Simulation summary

Q: What does r²SCAN give for (H₃O)LiSO₄ (#1)?
A: The high-frequency dielectric constant ε_∞ is 2.18, the frequency of the lowest Γ-point optical mode is 76 cm-1 and the highest phonon frequency at Γ with the non-analytical term correction is 2974 cm-1.

Task: estimate the r²SCAN result for NaInTe₂ (#166).
Answer: high-frequency dielectric constant ε_∞ 8.75

Task: estimate the r²SCAN result for K₃InF₆ (#148).
Answer: high-frequency dielectric constant ε_∞ 1.95, frequency of the lowest Γ-point optical mode 61 cm-1, highest phonon frequency at Γ with the non-analytical term correction 492 cm-1 and mean polar phonon frequency 115 cm-1

Q: What does HSE06+D3 give for PTeI (R3m)?
A: The high-frequency dielectric constant ε_∞ is 17.53, the frequency of the lowest Γ-point optical mode is 86 cm-1 and the highest phonon frequency at Γ with the non-analytical term correction is 345 cm-1.